DFT results

Formula; Space group; System; Method; Remark; Result
rhombohedral Cu6SrF8; R-3; +2.25% biaxial strain in the (0001) plane; PBEsol; -; CBM effective mass 1.04 m₀
monoclinic Al2CoSr; P21/m; -; PBEsol; -; bulk modulus B_0 58 GPa
triclinic C6H12N2O4; P-1; -; HSE06+D3; -; "energy at which optical absorption first reaches 10 per micrometre 4.932 eV; R(589 nm) 5.622 %; refractive index n (λ = 589 nm) 1.622; absorption index k at 589 nm 0.000; refractive index n (λ = 193 nm) 1.155; absorption index k at 193 nm 0.027"
RuCoNiSi6; Imm2; at 3 GPa; MACE-MPA-0 (machine-learned potential); -; volume per atom 13.6 Å³/atom
tetragonal Ga2NiCo; P4mm; -; vdW-DF; doubtful: it includes the strain energy of another functional's geometry; total energy minus that of the P4/mmm configuration in which 11% of pairs are unlike 8.982 meV/atom
tetragonal InZn2Rh3; P4/mmm; -; HSE06; without LO-TO splitting; maximum zone-center phonon frequency (no LO-TO splitting) 219 cm⁻¹
tetragonal SnTe3; P4/mmm; -; r2SCAN; -; "lattice parameter a 4.477 Å; unit-cell edge length c 6.453 Å; density 6.439 g/cc; ⟨d_NN⟩ 3.166 Å"
cubic AlNiTi6; Pm-3; -1% biaxial strain in the (001) plane; MEAM (force field); -; volume per atom 16.0 Å³/atom
orthorhombic barium vanadium sulfide; -; -; SevenNet-0 (machine-learned potential); -; formation enthalpy -1.39 eV/atom
tetragonal HgPb4Te5; I4/mmm; +2% biaxial strain in the (001) plane; TM; doubtful: the average over energy may be far from the value at the Fermi level itself, and can even change the other way; DOS within ~0.2 eV of E_F 0.175 states/eV per atom
Zn5SeTe4; I-4; -; MACE-MPA-0 (machine-learned potential); -; formation enthalpy -0.53 eV/atom
V2Fe; I4/mmm; on the lattice of V2Ru; r2SCAN; doubtful; bulk modulus B_0 134 GPa